* K3Ca2RuO6 (C2/m), temperature: 600 K: r²SCAN lattice thermal conductivity within one 100 nm grain (a) 2.5 W/(m K), lattice thermal conductivity within one 100 nm grain (b) 2.3 W/(m K), lattice thermal conductivity within one 100 nm grain (c) 2.0 W/(m K)
* SrMgB2O5 (P21/c), at 600 K: r²SCAN lattice thermal conductivity within one 100 nm grain (a) 1.0 W/(m K), lattice thermal conductivity within one 100 nm grain (b) 1.7 W/(m K), lattice thermal conductivity within one 100 nm grain (c) 1.6 W/(m K)